At the r²SCAN+rVV10 level, a surface Si atom (bonded to 3 Co and 3 Si, and to O of the adsorbate; 0.1 Å above the adsorbate-free surface's top heavy atom) beside intact adsorbed acetone on CoSi2(111) without adsorbates, its outer trilayer consisting of one Co plane between two Si planes (adsorbed at a surface density of 0.91 × 10¹⁴ per cm²) (remark: a bond of the surface opens) shows a minimum Si–Co bond length of 2.21 Å, a maximum bond distance r_max(Si–Co) of 2.37 Å, a minimum Si–Si bond length of 2.46 Å, a largest bonded Si–Si distance of 2.58 Å and a Si–O(ads) bond length of 1.67 Å.